Calculated properties

| Crystal | Symmetry | Case | Functional | Remark | Result |
|---|---|---|---|---|---|
| α-quartz SiO2(10-10) with 7.6 vicinal silanols per nm² | - | etch step (*O)3SiF + HF(g) → (*O)2SiF2 + *OH (HF breaking the Si-O back bond), 1.31 nm² supercell | transition-state theory on rev-vdW-DF2//r2SCAN+rVV10 | r2SCAN+rVV10 missed its lab check on barriers; a lower path may exist | decadic logarithm of the barrier-crossing frequency per vacant site in s⁻¹ from the gas at 1 Torr and 25 °C -16.0; decadic logarithm of the barrier-crossing frequency per vacant site in s⁻¹ from the gas at 1 Torr and 250 °C -8.3; decadic logarithm of the barrier-crossing frequency per vacant site in s⁻¹ from the gas at 1 Torr and 600 °C -4.1; log₁₀ of the surface reaction rate constant k (s⁻¹) from the adsorbed state at 25 °C -16.0; log₁₀ of the surface reaction rate constant k (s⁻¹) from the adsorbed state at 250 °C -3.9; log₁₀ of the surface reaction rate constant k (s⁻¹) from the adsorbed state at 600 °C 2.6 |
| indium monophosphide | F-43m, no. 216 | Si_P at the In core of the 90° Shockley partial dislocation, Burgers vector 1/6⟨112⟩, line along ⟨110⟩, glide plane (111), core structure: glide set, with the double-period reconstruction, one defect per 16.7 Å of line | DFT-r2SCAN | this method missed its lab check in Si; includes the potential of a charged line, which depends on the cell | E_bind to the dislocation, positive when bound, E_F at 64% of E_g from the valence band maximum, q_core = +1 and q_bulk = -1 0.59 eV; dislocation binding energy of the defect with charge -1, positive if attractive 0.26 eV |
| clean TiN(100) after replacing N with 3 Cl at 2.8 nm⁻² | - | recoil ejection of Cl from the surface, Cl atom 1.02 Å below the topmost atom, with 3 Cl-Ti bonds to the surface, recoil along the outward surface normal, 0.71 nm² cell, 0 K | PBEsol on r2SCAN geometries | not checked against measurements | ΔE for removal of neutral Cl to infinity (all atoms frozen) 4.98 eV |
| wurtzite Zn0.67Mg0.33O with Ga on 4.17% of the cation sites and compensating vacancies on 2.08% of the cation sites | - | stress-free, one quasi-random Zn29Mg16Ga2O48 cell | DFT-r2SCAN | the same calculation in r2SCAN+rVV10 missed its lab check | ε_∞ perpendicular to c 3.58; ion-clamped dielectric constant parallel to c 3.64 |
| bare In0.5Ga0.5As(110) | - | surface Ga atom (bonded to 3 As, and to S of the adsorbate; 0.6 Å below the adsorbate-free surface's top heavy atom) beside intact adsorbed EtSH, coverage 0.69 per nm² | HSE06 ΔSCF on r2SCAN+rVV10 geometries | its lab check passed, but had no case like this; the alloy is an ordered stand-in; its calibration, in a metal, may not carry over | BE(Ga 2p3/2) relative to E_vac of the surface prior to adsorption (single-line experimental calibration) 1121.89 eV |
| amorphous Si3N4 (NH2: 4.3 nm⁻², NH: 4.3 nm⁻²) | - | C atom (in a molecule with no bond to the surface; bonded to 3 H and C; one of 2 alike) of intact adsorbed Ru(EtCp)2, surface concentration Γ = 0.86 nm⁻² | PBEsol ΔSCF on r2SCAN+rVV10 geometries | not checked against measurements; one small patch, and a learned potential made the glass; the surface is metastable, as it has a lower form | core-level C 1s binding-energy shift (relative to C bonded to 3 H and C in gaseous Ru(EtCp)2) -1.17 eV |
| interstitial H in amorphous In-Si-Zn oxide (In:Si:Zn = 3:1:2) | - | mean over sites | DFT-r2SCAN | a learned potential made the glass; not checked against measurements | E_a,min (single proton hop to another O, q = +1) 0.68 eV |
| rutile tin(IV) oxide | - | diffusion of interstitial Mn, path: the lowest for long-range travel along one line, charge +2 | DD-r2SCAN | not checked against measurements | migration barrier 0.19 eV; migration volume ΔV_m = ∂E_m/∂P 0.6 Å3 |